Computed values

Compound & Space group & Case & Method & Result \\
\hline
tetragonal SrCo2N2 & I4/mcm, no. 140 & - & DFT-r2SCAN & volume per atom 15.0 Å^3/atom \\
tetragonal V2PtSi2 & P4/mbm, no. 127 & Hf substituting for vanadium (Hf_{V}), sublattice concentration 1/12 & rMS-RPBEl & near-Fermi-level density of states (DOS, window half-width ≈ 0.4 eV) 0.668 states/eV per atom \\